Formula	System	Theory	Remark	Vapor mole fraction y<sub>i</sub> at P<sub>sat</sub> = 1 Torr
gaseous K4(OSiMe3)4 in the saturated vapor over solid K4(OSiMe3)4	molecular crystal, space group F-43c, 2 formula units per primitive cell	r²SCAN-D4//rev-vdW-DF2	the same calculation in rev-vdW-DF2 missed its lab check on differences between like compounds; melting and decomposition are ignored; this method overstates metal-organics' vapor pressures, on average over tenfold	1